Calculated properties

chlorine-terminated germanium (111) surface with one Cl on each topmost atom, recoil ejection of GeCl from the surface, center-of-mass impulse on GeCl along the outward normal, with its Ge atom 2.16 Å below the highest atom and 3 Ge-Ge bonds to the substrate, cell area 1.25 nm², T = 0 K / r2SCAN (remark: this method missed its lab check on differences between elements' cohesive energies) / neutral GeCl removal energy at frozen geometry: 4.76 eV
amorphous HfO2 with 6.7 OH per nm², then modified (added HCl: 0.8 per nm²), recoil ejection of HfCl from the surface, kick along the outward normal to the group HfCl as a whole, which has 6 Hf-O bonds to the surface and whose Hf lies 3.26 Å below the highest atom, 1.19 nm² cell at 0 K / r2SCAN (remark: not checked against measurements; a learned potential made the glass) / neutral HfCl removal energy at frozen geometry: 21.04 eV